Simulation summary

When a neutral As vacancy (V_As) in tantalum arsenide (#109) (As-rich regime) is calculated with r2SCAN, the ΔEf is 4.46 eV.
When the (101) surface of Ti2V2Ru (#139) (terminated by Ti over V) is calculated with r2SCAN, the site-projected magnetic moment of the outermost V atoms is 2.11 μ_B.